DFT results

A neutral Ni-on-Ge antisite in LaNiGeN [P4/nmm] (32-atom cell, from the pure elements) was studied in DFT (PBEsol), where its formation energy equals 1.58 eV. A neutral Mn vacancy (site 2 of 2) in MgMn2P2O8F2 [P1] (30-atom cell, from the pure elements) was studied in DFT (PBEsol) (remark: doubtful: the cell isn't fully relaxed), where its formation energy equals 5.11 eV. Within OFR2, a neutral palladium vacancy defect in PdVS₂ [P-6m2] (36-atom supercell, elemental reference states) (remark: doubtful: it includes the strain energy of another functional's geometry) is found to have a formation energy of 0.88 eV. Within r2SCAN+rVV10, the neutral titanium self-interstitial in ordered Hf₀.₂Ti₀.₈S₂ [P-3m1] (60-atom supercell, elemental reference states) is found to have a formation energy of -2.50 eV. A neutral Ni vacancy (site 3 of 3) in PtNi3 [I4/mmm] (32-atom cell, Ni-rich) was studied in r2SCAN+rVV10 (remark: doubtful: it includes the strain energy of another functional's geometry), where its formation energy equals 1.45 eV. A neutral hafnium vacancy defect (site 2 of 3) in TiHf₅C₂N₄ [P-3m1] (36-atom supercell, elemental reference states) was studied in hybrid DFT (HSE06) (remark: doubtful: it includes the strain energy of another functional's geometry), where its formation energy equals 2.11 eV. Within r2SCAN+D3(BJ)-ATM, a neutral silver vacancy defect in Ag₂ThRb₂Se₄ [C2/m] (27-atom supercell, elemental reference states) is found to have a formation energy of 1.13 eV. A neutral strontium vacancy defect in Fe₃Sr₄LiO₁₂ [Im-3m] (40-atom supercell, elemental reference states) was studied in DFT (PBEsol), where its formation energy equals 9.16 eV.